Task: estimate the r²SCAN result for Zr4CoPt (P4/mcc).
Answer: calculated band gap E_g 0.00 eV

Q: What does r²SCAN give for orthorhombic RuWO5(100) surface (Pmma) (9.6 Å thin film)?
A: The density of electronic states g(E) within roughly 0.2 eV on either side of the Fermi level is 0.331 states/eV per atom.

Task: estimate the PBEsol+DMFT result for Si-site Ti (Ti_Si) in akimotoite (MgSiO3) (R-3) (1 of 14 replaced).
Answer: maximum long-time d-shell magnetic moment in the paramagnetic phase 0.000 μ_B and largest instantaneous d-shell moment m_inst 1.158 μ_B

Q: What does PET-OMat-S (machine-learned potential) give for orthorhombic YNiGa2 (Cmcm)?
A: The E_form is -0.65 eV/atom.

Q: What does r²SCAN+D3(BJ) give for Sn-site In (In_Sn) (site 2 of 4) in trigonal VSn4S3Se7 (P3m1) (1 of 12 replaced) (remark: doubtful: it includes the strain energy of another functional's geometry)?
A: The substitution energy is 0.30 eV.

Q: What does r²SCAN give for hexagonal Mn2AsSb(11-20) surface (P-6m2) (3.7 Å thin film)?
A: The total magnetic moment per atom is 1.95 Bohr magnetons per atom.

Task: estimate the PBEsol+D3(BJ) result for trigonal LaCuS2(11-20) surface (P3m1) (12.1 Å thin film).
Answer: calculated band gap E_g 1.52 eV

Task: estimate the PBEsol result for tetragonal Hf5MoFe4 (P4/mmm).
Answer: incompressibility 184 GPa

Q: What does PBEsol+DMFT give for V6Ga2CN (C2/m)?
A: The maximum long-time d-shell magnetic moment in the paramagnetic phase is 0.260 μ_B, the largest instantaneous d-shell moment m_inst is 1.870 μ_B and the quasiparticle mass enhancement is 1.341.

Q: What does r²SCAN give for orthorhombic CaAgSb(010) surface (Pnma) (9.1 Å thin film)?
A: The ionization potential is 3.77 eV.

Task: estimate the r²SCAN result for a neutral Ga antisite on the Sn site (Ga_Sn) (site 2 of 2) in tetragonal Pt12GaSn3 (P4/mmm) (calculated in a cell of 32 atoms).
Answer: mean outward relaxation of the nearest neighbours around the defect -0.035 Å and greatest distance moved by any host atom 0.073 Å

Q: What does mBEEF give for orthorhombic Ca3Mg2In3(100) surface (Immm) (11.7 Å thin film)?
A: The density of electronic states g(E) within roughly 0.2 eV on either side of the Fermi level is 0.587 states/eV per atom.